Simulation summary

| compound | system | functional | remark | electron-impact TICS at 8 eV [Å²] | electron-impact TICS at 10 eV [Å²] | electron-impact TICS at 12 eV [Å²] | electron-impact TICS at 15 eV [Å²] | electron-impact TICS at 20 eV [Å²] | electron-impact TICS at 30 eV [Å²] |
|---|---|---|---|---|---|---|---|---|---|
| gaseous Mo(cod)(CO)3 | name: tricarbonyl(1,5-cyclooctadiene)molybdenum | binary-encounter-Bethe (BEB) theory on G0W0 levels//ωB97X-D3(BJ) | not checked against measurements | 0.464 | 1.78 | 3.45 | 6.86 | 14.6 | 25.9 |
| gaseous CrCpF | name: (cyclopentadienyl)fluorochromium | binary-encounter-Bethe (BEB) theory on G0W0 levels//ωB97X-D3(BJ) | not checked against measurements | 0.0302 | 0.300 | 1.01 | 2.52 | 5.81 | 10.8 |